Computed values

[r2SCAN+rVV10] strontium zinc antimonide (SrZn2Sb2) (P-3m1): modulus of rigidity = 17.5 GPa, modulus of elasticity = 46.9 GPa, Poisson's ratio σ = 0.34, density ρ = 5.73 g/cm^3, modulus of hydrostatic compression = 49.7 GPa, universal anisotropy index A^U = 4.3
[r2SCAN+rVV10] C4H16Cl6N2Ti (Pnnm): C 2p electron count per atom (filled states) = 3.1, mean energy of the filled carbon 2p states measured from the valence band edge = -4.44 eV, Cl 3p electron count per atom (filled states) = 5.5, mean energy of the filled chlorine 3p states measured from the valence band edge = -1.33 eV
[r2SCAN+U+rVV10] MoC4O4F6 (P-1): F 2p electron count per atom (filled states) = 5.2, mean energy of the filled fluorine 2p states measured from the valence band edge = -6.12 eV
[r²SCAN] K3Ge(OH)S3·H2O (P-1): hole eff. mass (10° from [011]) = 4.2 mₑ, hole eff. mass (26° from [01−1]) = 7.4 mₑ
[r²SCAN] GeO2 (C2/c): ∂E_g/∂p = 64.1 meV/GPa, computed V(dE_g/dV) = -1.02 eV, computed volume deformation potential of the minimum direct band gap = -0.86 eV, modulus of hydrostatic compression = 15.9 GPa; vs experiment: GeO2 (rutile, P42/mnm): bulk modulus = 257.6 GPa (ultrasonics)
[r²SCAN] MnRhPt6 (Fm-3m): E_f = -0.28 eV per atom
[r²SCAN] intermetallic PdAu14Ga (Amm2): average volume per atom = 17.2 Å³ per atom
[r2SCAN+rVV10] LiOH·H2O (C2/m): m_e* = 0.56 mₑ